First-principles data

HSE06 on r2SCAN geometries gives an O atom (bonded to 2 In and 1 Zn; 2.75 Å from the defect) at an O vacancy holding two H (charge 0; as two H on metals; the missing O was bonded to 4 In and 1 Zn; nearest metals Zn at 1.7 Å, In at 2.4 Å, In at 2.6 Å, In at 2.7 Å and In at 2.7 Å) in a-In-Zn-O (cation ratio In:Zn = 5:1) (remark: such values missed their lab check; a learned potential made the glass) an electric quadrupole coupling constant C_Q of the O-17 nucleus of 5.25 MHz.
ωB97M-V/SMD//B3LYP-D4 gives the aqueous cleavage of the Si-N bond of Si(NHSiH3)2F-NHSiH3 (a cluster model of silicon nitride) by NH2OH (by its O) (3 further explicit waters, etchant at 1 mol/L, associative path) (remark: this method missed its lab check; ωB97M-V's Si-N barriers are far below those from measured etch rates) a gas-phase ΔE$_{el}$ part of the activation Gibbs energy at 25 °C of 17.3 kJ mol⁻¹, a solvation contribution to the Gibbs free energy of activation (implicit solvent, 25 °C) of -13.1 kJ mol⁻¹, a ΔZPE term of the free-energy barrier ΔG‡ at 25 °C of 4.6 kJ mol⁻¹, a ΔH‡_thermal (25 °C, excl. ZPE) of -4.9 kJ mol⁻¹ and an entropic contribution (−TΔS‡) to the Gibbs free energy of activation at 25 °C of 66.0 kJ mol⁻¹.
optB88-vdW//rev-vdW-DF2 predicts that an adlayer of EtCp on Si-terminated CoSi2(111) (lateral cell area: 1.49 nm²) (remark: not checked against measurements; lies above a mixture of thinner and denser layers in rev-vdW-DF2) has a mean energy of formation per adsorbate from CH$_4$(g) and H$_2$(g) at 3.4 per nm² of 6.62 eV.
rev-vdW-DF2//r2SCAN+rVV10 gives initially bare monoclinic ZrO2(-111), after replacing 3.0 O per nm² by 2 Br each (1.33 nm² cell) a shift of the vacuum level from the unmodified surface, relative to the potential deep in the slab of 1.09 eV.
r2SCAN-D4//ωB97X-D3(BJ) gives the dissociation of an isolated POI molecule into PI and O⁻ upon capture of a free electron (remark: not checked against measurements) a reaction threshold energy from thermochemistry at 0 K of 4.73 eV.
PBEsol predicts that (Y + F)-doped rutile TiO$_2$ (16-f.u. cell, 1 Ti replaced with Y, 1 O replaced with F) (most stable arrangement identified, unstressed, Cm (No. 8), ideal rutile frame with a ≤ b, mechanically clamped monodomain at 0 K) (remark: the same calculation in r2SCAN+rVV10 missed its lab check; the rutile cell can't hold a distortion that may lower it; functionals disagree on how polar it is; the cell is polar, so this may be a frozen ferroelectric's response; undoped rutile TiO2 comes out much too soft) has a large-signal permittivity along b over ±1 MV/cm of 287, a b-axis induced polarization at E = 1 MV/cm (stiffer bias polarity) of 23.37 μC/cm2, an energy-storage density W at E = 1 MV/cm (E ∥ b, stiffer polarity) of 7.03 J/cm³, a b-axis polarisation at 1 MV/cm relative to zero field (softer sense) of 27.36 μC/cm2 and a b-axis energy storage density (ESD) at 1 MV/cm in the softer sense of 8.10 J/cm³.
RPBE ΔSCF on r2SCAN+rVV10 geometries gives a C atom (bonded to 3 H and C) of intact adsorbed acetic acid on Mo(110), with half a layer of O in threefold hollows (2×1) (coverage 0.89 per nm²) (remark: not checked against measurements) a C 1s binding energy shift with respect to C bound to 3 H and another C in gaseous AcOH (adsorbate-free surface's work function added) of -0.72 eV.
r2SCAN+rVV10 gives one Ne atom in a-HfSiO$_4$ (most favorable site in one cell, center to nearest glass atom 3.07 Å before insertion, shortest contact after insertion 3.09 Å for Ne–O, no thermal motion) (remark: a learned potential made the glass) a harmonic wavenumber ν̃ of the highest-frequency guest mode in a rigid glass matrix of 60 1/cm, a harmonic vibrational frequency of the guest's 2nd highest mode with the glass atoms frozen of 50 1/cm and a 3rd highest harmonic vibrational wavenumber of the guest in the rigid glass of 30 1/cm.
harmonic transition-state theory on optB88-vdW//rev-vdW-DF2 predicts that *CH$_3$C(CH$_2$)N → *CH$_3$C(CH)N + *H on the Al/Ni-terminated NiAl(110) facet (remark: the same calculation in rev-vdW-DF2 missed its lab check on barriers) has a log10(k$_1$/s⁻¹), forward step, T = 200 °C of 6.1, a log10(k$_1$/s⁻¹), forward step, T = 300 °C of 7.3, a log10(k$_1$/s⁻¹), forward step, T = 400 °C of 8.2 and a log10 k$_b$ (s⁻¹ per site, unit coverages) at 300 °C of 8.3.
rev-vdW-DF2//r2SCAN+rVV10 predicts that the reaction Ru(dmbd)(CO)3 → Ru(dmbd)(CO)2* + CO* (Ru(dmbd)(CO)3 = tricarbonyl(2,3-dimethylbutadiene)ruthenium) at a full inhibitor layer of acetic acid (bound by AcOH → C2H3O2* + ½ H2; 5.6 per nm²) on TiN (100), bare (slab cell with a surface area of 1.78 nm²) (remark: not checked against measurements; from a constrained structure, not a true saddle) has a transition-state level, with the zero of energy at the separated reactants of 3.24 eV and a transition-state destabilization by the inhibitor (positive if raised), inhibited minus uninhibited surface at their respective best sites of 3.81 eV.
HSE06 ΔSCF on r2SCAN geometries predicts that a complex of silicon substituting for aluminum and the oxygen vacancy (Si$_{Al}$–V$_{O}$) in α-aluminum oxide (R$\bar{3}$c, rhombohedral) (charge +1, atom: Si with 5 O at 1.80 to 2.02 Å, part of the defect) (remark: such values missed their lab check; the frozen core may make Si's shifts 10 to 20% too large) has a ΔE$_B$(Si 2p) relative to Si_Al (q = +1) of -1.25 eV.
optB88-vdW//rev-vdW-DF2 gives the dissociation of adsorbed N$_2$O into adsorbed NO and N on Ru(0001) with 1.3 preadsorbed ethylbenzene molecules per nm² (1.59 nm² cell, PhEt: ethylbenzene) (remark: the same calculation in rev-vdW-DF2 missed its lab check on clean surfaces' barriers) a forward activation barrier from the adsorbed reactant of 0.12 eV, an activation barrier for the back reaction starting from separately adsorbed products of 2.15 eV and an E$_a$,app (from the gas-phase reactant) of -1.33 eV.
r2SCAN + transition-state theory predicts that O vacancy in low-density a-InGaZnO$_4$ (density 4.75 g/cm³) (remark: a learned potential made the glass; not checked against measurements) has a SD over samples of the activation energy for defect diffusion (charge +2, 100–400 °C) of 0.23 eV.
optB88-vdW//rev-vdW-DF2 predicts that the reaction AlCl3F* → AlCl2F* + Cl* on Al-terminated Al3Ti(110) (remark: this method puts whole depositions too far uphill) has a reaction energy with each species adsorbed separately of -0.27 eV.
r2SCAN ΔSCF on r2SCAN+rVV10 geometries predicts that a surface O atom (bonded to 2 Hf; 0.7 Å below the adsorbate-free surface's top heavy atom) beside the adsorbed product of the step O-H* + (O)2Hf(C5H5)(NMe2)* → (O)3Hf(C5H5)* + HNMe2 (earlier: HfCp(NMe2)3 binds at O-H and loses NMe2 as HNMe2, then the grafted group loses NMe2 as HNMe2 to another O-H) on hydroxylated ($\bar{1}$11) surface of monoclinic HfO$_2$ with 2.3 terminal and 2.3 bridging OH groups per nm² (coverage 0.76 × 10¹⁴ cm⁻²) (remark: its lab check passed, but had no case like this; the product may have lower forms) has an E$_B$(O 1s) (adsorbate-free surface E$_{vac}$ = 0, calibrated to one experimental line) of 534.18 eV, a ΔE$_B$(O 1s) relative to the substrate line of -1.03 eV, an O 1s XPS shift due to initial-state effects, measured from the substrate's own peak of -1.07 eV and an O 1s XPS shift due to final-state effects, measured from the substrate's own peak of 0.04 eV.
HSE06 ΔSCF on r2SCAN+rVV10 geometries gives a surface Mg atom (bonded to 5 O, and to Cl of the adsorbate; 0.3 Å above the adsorbate-free surface's top heavy atom) beside reacted SiMe3Cl (split into C3H9Si (on O) and Cl (on Mg)) on bare MgO(100) (coverage 0.71 per nm²) (remark: its lab check passed, but had no case like this; other products may be lower) a ΔE$_B$(Mg 2p3/2) relative to the substrate line of 0.31 eV.